Calculated properties

According to harmonic transition-state theory on optB88-vdW//rev-vdW-DF2, the reaction Mo(OH)Cl4* → MoOCl4* + H* on Mo(321) (remark: the same calculation in rev-vdW-DF2 missed its lab check on barriers) has a log10 of the rate constant of the forward reaction in s⁻¹ at 200 °C of 6.2, a log10 of the rate constant of the forward reaction in s⁻¹ at 300 °C of 7.5, a log10 of the rate constant of the forward reaction in s⁻¹ at 400 °C of 8.4 and a log10 k<sub>b</sub> (s⁻¹ per site, unit coverages) at 300 °C of -3.1.
According to harmonic transition-state theory on r²SCAN+rVV10//rev-vdW-DF2, the reaction Ru(acac)2* → Ru(acac)* + acac* on Ru(0001) (acac: acetylacetonate) (remark: the same calculation in rev-vdW-DF2 missed its lab check on barriers) has a log10 of the rate constant of the forward reaction in s⁻¹ at 200 °C of 3.9, a log10 of the rate constant of the forward reaction in s⁻¹ at 300 °C of 5.6, a log10 of the rate constant of the forward reaction in s⁻¹ at 400 °C of 6.7 and a log10 k<sub>b</sub> (s⁻¹ per site, unit coverages) at 300 °C of 6.2.